Relaxed structures from a DFT study of RhCl(CO)2 adsorbed on Al/Rh-terminated RhAl(110) precovered with 4.0 C2H5 per nm²

They can include metastable forms and reference structures, such as a clean host or a free molecule. Learned potentials proposed many of the starting structures, and made any amorphous part.

A slab (Al32C10ClH20O2Rh33), relaxed in rev-vdW-DF2 with the first 32 atoms held:
98
Lattice="10.3569 0 0 -3.4523 9.7646 0 0 0 25" pbc="T T F"
Rh 0.863 1.221 6
Al 3.452 1.221 6
Rh 6.042 1.221 6
Al 8.631 1.221 6
Al 0 3.662 6
Rh 2.589 3.662 6
Al 5.178 3.662 6
Rh 7.768 3.662 6
Rh -0.863 6.103 6
Al 1.726 6.103 6
Rh 4.315 6.103 6
Al 6.905 6.103 6
Al -1.726 8.544 6
Rh 0.863 8.544 6
Al 3.452 8.544 6
Rh 6.042 8.544 6
Al 0 0 8.114
Rh 2.589 0 8.114
Al 5.178 0 8.114
Rh 7.768 0 8.114
Rh -0.863 2.441 8.114
Al 1.726 2.441 8.114
Rh 4.315 2.441 8.114
Al 6.905 2.441 8.114
Al -1.726 4.882 8.114
Rh 0.863 4.882 8.114
Al 3.452 4.882 8.114
Rh 6.042 4.882 8.114
Rh -2.589 7.324 8.114
Al 0 7.324 8.114
Rh 2.589 7.324 8.114
Al 5.179 7.324 8.114
Rh 0.857 1.231 10.192
Al 3.444 1.214 10.217
Rh 6.016 1.247 10.179
Al 8.628 1.223 10.228
Rh 2.548 3.69 10.197
Rh 7.755 3.668 10.209
Rh -0.883 6.099 10.232
Rh 4.326 6.102 10.165
Al -1.713 8.542 10.24
Rh 0.897 8.522 10.175
Rh 6.086 8.526 10.228
Al 3.47 8.55 10.23
Al -0.027 3.668 10.302
Al 5.157 3.656 10.27
Al 1.712 6.108 10.281
Al 6.897 6.091 10.28
Rh 7.749 0.017 12.202
Rh -0.863 9.754 12.199
Rh 4.235 2.343 12.303
Rh 9.398 2.37 12.318
Al 1.729 2.452 12.343
Al 3.443 4.914 12.279
Al 0.08 7.4 12.342
Rh 2.651 7.399 12.336
Al 5.195 0.005 12.363
Al 0.003 0.067 12.436
Al 6.832 2.438 12.386
Rh 0.848 4.897 12.389
Rh 5.952 4.869 12.377
Al 5.16 7.322 12.387
Rh -2.607 7.39 12.432
Al 8.515 4.776 12.453
C -0.457 1.375 14.326
C 3.135 2.354 14.272
Rh -0.999 6.126 14.348
H 2.061 2.646 14.391
C 3.332 7.283 14.432
C -2.356 7.611 14.413
H 0.462 0.76 14.479
C 5.75 4.805 14.561
H -0.142 2.368 14.691
H 3.631 3.238 14.702
H 3.139 6.237 14.705
H 4.41 7.439 14.65
H 2.857 0.227 14.766
H 4.685 4.906 14.82
Cl 1.005 4.859 14.851
H 6.235 5.727 14.908
H 5.054 9.55 14.911
H 5.82 2.665 14.997
H 7.399 3.479 15.099
C 8.809 0.794 15.229
C 3.341 1.133 15.171
H 7.91 1.422 15.237
H 2.711 9.254 15.168
H 4.407 0.9 15.292
C 6.321 3.6 15.294
H 1.448 8.004 15.264
O -2.773 8.26 15.313
C 2.528 8.187 15.364
C -1.673 5.572 16.049
H 2.918 1.311 16.178
H 9.174 0.709 16.268
H 6.201 3.702 16.389
H 2.803 7.991 16.418
O 8.37 5.311 17.124

A slab (Al32C10ClH20O2Rh33), relaxed in rev-vdW-DF2 with the first 32 atoms held:
98
Lattice="10.3569 0 0 -3.4523 9.7646 0 0 0 25" pbc="T T F"
Rh 0.863 1.221 6
Al 3.452 1.221 6
Rh 6.042 1.221 6
Al 8.631 1.221 6
Al 0 3.662 6
Rh 2.589 3.662 6
Al 5.178 3.662 6
Rh 7.768 3.662 6
Rh -0.863 6.103 6
Al 1.726 6.103 6
Rh 4.315 6.103 6
Al 6.905 6.103 6
Al -1.726 8.544 6
Rh 0.863 8.544 6
Al 3.452 8.544 6
Rh 6.042 8.544 6
Al 0 0 8.114
Rh 2.589 0 8.114
Al 5.178 0 8.114
Rh 7.768 0 8.114
Rh -0.863 2.441 8.114
Al 1.726 2.441 8.114
Rh 4.315 2.441 8.114
Al 6.905 2.441 8.114
Al -1.726 4.882 8.114
Rh 0.863 4.882 8.114
Al 3.452 4.882 8.114
Rh 6.042 4.882 8.114
Rh -2.589 7.324 8.114
Al 0 7.324 8.114
Rh 2.589 7.324 8.114
Al 5.179 7.324 8.114
Rh 0.802 1.24 10.234
Al 3.454 1.218 10.239
Rh 6.031 1.226 10.18
Al 0.007 3.671 10.235
Rh 2.579 3.668 10.19
Rh 7.755 3.666 10.177
Rh -0.822 6.085 10.221
Rh 4.334 6.093 10.182
Al -1.725 8.549 10.229
Rh 0.861 8.527 10.196
Rh 6.035 8.562 10.192
Al 8.603 1.207 10.274
Al 5.179 3.661 10.275
Al 1.733 6.112 10.265
Al 6.913 6.135 10.259
Al 3.442 8.537 10.255
Rh -0.849 9.761 12.199
Al 1.795 2.401 12.274
Al 3.496 4.887 12.33
Al 8.573 4.941 12.271
Rh 2.572 7.314 12.26
Rh -2.604 7.442 12.258
Al 5.162 0.013 12.368
Rh 4.344 2.429 12.37
Al 6.849 2.435 12.367
Rh 9.375 2.514 12.353
Rh 0.925 4.891 12.423
Rh 6.064 4.948 12.374
Al 5.195 7.362 12.364
Rh 4.256 9.726 12.367
Al 10.307 0.046 12.624
Al -0.048 7.277 12.592
C 9.172 2.865 14.294
Rh 0.791 2.864 14.435
C 1.092 4.845 14.403
C -1.264 7.193 14.367
C 3.812 2.759 14.475
C 6.271 5.032 14.544
H -2.34 7.463 14.459
C 4.168 9.504 14.552
H 2.739 2.464 14.668
H 3.859 3.832 14.711
H -1.209 6.133 14.661
H 2.994 7.639 14.681
H 7.317 5.234 14.801
Cl 0.623 0.442 14.902
H 7.553 0.766 14.935
H 6.064 4.009 14.871
H 5.138 9.124 14.891
H 2.064 9.116 14.978
H 4.311 5.875 15.09
H 5.633 7.064 15.057
C 3.048 8.653 15.126
H -0.409 9.084 15.094
O 8.463 2.97 15.241
C 5.386 6.014 15.293
H 5.705 2.083 15.359
O 1.36 5.424 15.406
C -0.484 8.032 15.395
H 4.384 0.905 15.457
C 4.619 1.975 15.503
H 0.529 7.634 15.535
H 3.171 8.509 16.219
H 5.521 5.896 16.386
H -0.991 8.006 16.376
H 4.386 2.322 16.527

A slab (Al32C10ClH20O2Rh33), relaxed in rev-vdW-DF2 with the first 32 atoms held:
98
Lattice="10.3569 0 0 -3.4523 9.7646 0 0 0 25" pbc="T T F"
Rh 0.863 1.221 6
Al 3.452 1.221 6
Rh 6.042 1.221 6
Al 8.631 1.221 6
Al 0 3.662 6
Rh 2.589 3.662 6
Al 5.178 3.662 6
Rh 7.768 3.662 6
Rh -0.863 6.103 6
Al 1.726 6.103 6
Rh 4.315 6.103 6
Al 6.905 6.103 6
Al -1.726 8.544 6
Rh 0.863 8.544 6
Al 3.452 8.544 6
Rh 6.042 8.544 6
Al 0 0 8.114
Rh 2.589 0 8.114
Al 5.178 0 8.114
Rh 7.768 0 8.114
Rh -0.863 2.441 8.114
Al 1.726 2.441 8.114
Rh 4.315 2.441 8.114
Al 6.905 2.441 8.114
Al -1.726 4.882 8.114
Rh 0.863 4.882 8.114
Al 3.452 4.882 8.114
Rh 6.042 4.882 8.114
Rh -2.589 7.324 8.114
Al 0 7.324 8.114
Rh 2.589 7.324 8.114
Al 5.179 7.324 8.114
Rh 0.849 1.231 10.193
Al 3.45 1.227 10.229
Rh 6.053 1.202 10.201
Rh 2.549 3.686 10.188
Al 5.175 3.653 10.239
Rh 7.766 3.665 10.197
Rh -0.889 6.103 10.206
Al 1.718 6.112 10.227
Rh 4.343 6.085 10.167
Al 3.454 8.543 10.25
Rh 6.057 8.539 10.211
Rh 0.861 8.562 10.196
Al 8.617 1.213 10.281
Al -0.019 3.675 10.294
Al 6.902 6.096 10.278
Al -1.721 8.576 10.262
Rh 4.271 2.468 12.203
Rh 2.607 7.311 12.199
Rh 2.575 0.116 12.289
Rh 0.878 4.926 12.334
Al 3.458 4.892 12.333
Al 0.02 7.381 12.255
Al 10.323 0.039 12.374
Al 6.888 2.43 12.357
Rh 9.474 2.44 12.379
Al 1.679 2.478 12.372
Rh 5.98 4.85 12.367
Al 5.172 7.321 12.373
Rh -2.607 7.392 12.387
Rh 4.255 9.715 12.388
Al 5.152 0.013 12.532
Al 8.562 4.827 12.466
Rh -1.004 6.279 14.345
C 0.538 9.707 14.346
C -2.517 7.559 14.407
C 5.971 4.6 14.549
H -0.512 9.36 14.455
C -0.825 2.526 14.56
H 1.104 8.779 14.578
C 4.278 9.468 14.567
H -0.852 3.595 14.791
H 6.596 3.741 14.85
Cl 1.272 5.416 14.761
H 8.726 0.04 14.875
H 7.012 0.453 14.93
H 8.59 2.082 14.905
H 4.039 3.64 14.93
H 6.507 5.497 14.876
H 3.038 7.672 14.894
H 1.305 2.401 15.018
H 4.001 5.406 15.047
H 4.791 7.39 14.992
H 0.478 0.824 15.089
H 5.185 1.575 15.246
C 4.619 4.518 15.244
C 3.994 8.121 15.212
C 0.355 1.901 15.285
O 7.303 8.149 15.285
C 4.248 1.019 15.402
H 3.431 1.752 15.411
C -1.592 5.489 16.004
H 4.743 4.456 16.343
H 3.965 8.213 16.315
H 4.293 0.568 16.409
H 0.238 2.018 16.38
O 8.439 5.094 17.033

A slab (Al32C10ClH20O2Rh33), relaxed in rev-vdW-DF2 with the first 32 atoms held:
98
Lattice="10.3569 0 0 -3.4523 9.7646 0 0 0 25" pbc="T T F"
Rh 0.863 1.221 6
Al 3.452 1.221 6
Rh 6.042 1.221 6
Al 8.631 1.221 6
Al 0 3.662 6
Rh 2.589 3.662 6
Al 5.178 3.662 6
Rh 7.768 3.662 6
Rh -0.863 6.103 6
Al 1.726 6.103 6
Rh 4.315 6.103 6
Al 6.905 6.103 6
Al -1.726 8.544 6
Rh 0.863 8.544 6
Al 3.452 8.544 6
Rh 6.042 8.544 6
Al 0 0 8.114
Rh 2.589 0 8.114
Al 5.178 0 8.114
Rh 7.768 0 8.114
Rh -0.863 2.441 8.114
Al 1.726 2.441 8.114
Rh 4.315 2.441 8.114
Al 6.905 2.441 8.114
Al -1.726 4.882 8.114
Rh 0.863 4.882 8.114
Al 3.452 4.882 8.114
Rh 6.042 4.882 8.114
Rh -2.589 7.324 8.114
Al 0 7.324 8.114
Rh 2.589 7.324 8.114
Al 5.179 7.324 8.114
Rh 0.836 1.241 10.177
Rh 6.049 1.217 10.177
Rh 2.593 3.653 10.181
Rh 7.766 3.675 10.226
Rh -0.854 6.092 10.226
Al 1.741 6.098 10.247
Rh 4.345 6.087 10.191
Al -1.728 8.546 10.205
Rh 0.857 8.539 10.186
Al 3.451 8.537 10.246
Rh 6.025 8.565 10.172
Al 3.442 1.224 10.253
Al 8.615 1.232 10.281
Al 5.176 3.648 10.286
Al -0.001 3.672 10.304
Al 6.92 6.113 10.273
Rh 2.525 0.005 12.203
Rh 2.601 7.333 12.23
Al 5.154 0.018 12.334
Al 10.276 0.05 12.334
Rh 7.693 7.431 12.255
Rh 4.283 2.4 12.372
Al 6.888 2.407 12.373
Rh 9.492 2.441 12.406
Al 1.716 2.456 12.381
Rh 0.945 4.94 12.379
Al 3.453 4.856 12.363
Rh 6.014 4.873 12.412
Al 0.044 7.29 12.382
Al 5.174 7.343 12.366
Rh 4.244 9.711 12.385
Al -1.689 4.854 12.486
C 5.811 5.106 14.44
Cl -1.169 7.844 14.4
C 4.619 2.1 14.53
Rh 7.577 5.898 14.527
C -0.605 2.325 14.57
C 1.092 5.203 14.565
C 4.035 9.408 14.553
H 3.133 8.817 14.747
H 5.662 2.345 14.791
H 0.843 0.696 14.908
H 7.288 0.661 14.921
H 8.873 1.77 14.918
H 1.567 2.307 14.92
H 4.021 2.941 14.905
H -0.719 3.367 14.88
H 1.496 4.241 14.904
H 0.043 5.25 14.885
H 1.321 9.695 14.908
H 2.948 6.308 14.97
H 1.484 7.326 14.964
H 3.144 0.59 15.087
H 5.295 7.702 15.101
H 6.159 9.245 15.126
C 4.206 0.819 15.236
C 0.653 1.746 15.192
C 1.878 6.331 15.222
O 4.95 4.99 15.252
C 5.185 8.777 15.324
C 8.044 5.043 16.136
H 4.385 0.909 16.325
H 0.593 1.774 16.297
H 1.813 6.243 16.325
H 5.003 8.851 16.413
O 8.273 4.438 17.093

A slab (Al32C10ClH20O2Rh33), relaxed in rev-vdW-DF2 with the first 32 atoms held:
98
Lattice="10.3569 0 0 -3.4523 9.7646 0 0 0 30" pbc="T T F"
Rh 0.863 1.221 6
Al 3.452 1.221 6
Rh 6.042 1.221 6
Al 8.631 1.221 6
Al 0 3.662 6
Rh 2.589 3.662 6
Al 5.178 3.662 6
Rh 7.768 3.662 6
Rh -0.863 6.103 6
Al 1.726 6.103 6
Rh 4.315 6.103 6
Al 6.905 6.103 6
Al -1.726 8.544 6
Rh 0.863 8.544 6
Al 3.452 8.544 6
Rh 6.042 8.544 6
Al 0 0 8.114
Rh 2.589 0 8.114
Al 5.178 0 8.114
Rh 7.768 0 8.114
Rh -0.863 2.441 8.114
Al 1.726 2.441 8.114
Rh 4.315 2.441 8.114
Al 6.905 2.441 8.114
Al -1.726 4.882 8.114
Rh 0.863 4.882 8.114
Al 3.452 4.882 8.114
Rh 6.042 4.882 8.114
Rh -2.589 7.324 8.114
Al 0 7.324 8.114
Rh 2.589 7.324 8.114
Al 5.179 7.324 8.114
Rh 0.865 1.219 10.19
Rh 6.039 1.223 10.185
Rh 2.588 3.664 10.185
Rh 7.77 3.661 10.19
Rh -0.866 6.105 10.186
Rh 4.318 6.102 10.189
Rh 0.865 8.543 10.19
Rh 6.039 8.547 10.184
Al 3.454 1.224 10.266
Al 8.63 1.219 10.262
Al 0.002 3.665 10.267
Al 5.177 3.659 10.263
Al 1.724 6.101 10.263
Al 6.907 6.106 10.267
Al -1.728 8.542 10.263
Al 3.454 8.547 10.264
Rh -0.861 2.436 12.257
Rh 6.043 4.878 12.256
Rh 2.591 7.319 12.255
Rh -0.862 9.76 12.256
Al 5.195 0.025 12.38
Rh 7.773 0.004 12.373
Rh 4.319 2.446 12.379
Al 6.891 2.419 12.382
Al 1.743 2.467 12.38
Al -1.71 4.907 12.384
Rh 0.867 4.889 12.379
Al 3.439 4.861 12.378
Rh -2.586 7.329 12.38
Al -0.014 7.303 12.382
Al 5.195 7.349 12.381
Al 6.891 9.742 12.383
C 7.747 0.114 14.573
C 4.308 2.537 14.581
C 0.891 4.959 14.582
C -2.626 7.437 14.582
H 7.759 1.171 14.879
H 5.284 2.143 14.905
H 4.305 3.594 14.889
H 1.865 4.552 14.894
H 0.904 6.015 14.891
H -1.66 7.026 14.913
H -2.612 8.495 14.887
H 5.264 9.478 14.903
H 3.143 0.72 15.006
H -0.3 3.156 15.011
H 6.536 5.642 15.013
H 3.117 8.075 15.02
H 2.191 2.211 15.087
H -1.22 4.668 15.127
H 5.604 7.149 15.067
H 2.173 9.574 15.07
C 3.187 1.784 15.295
C -0.229 4.216 15.307
C 6.592 6.708 15.292
C 3.165 9.144 15.291
H 3.33 1.829 16.392
H -0.059 4.239 16.402
H 6.723 6.766 16.389
H 3.307 9.214 16.387
Cl 8.95 1.144 17.883
O 8.13 5.275 18.531
C 8.55 4.269 18.91
Rh 9.208 2.696 19.489
C -0.7 3.554 21.067
O -0.416 4.091 22.047
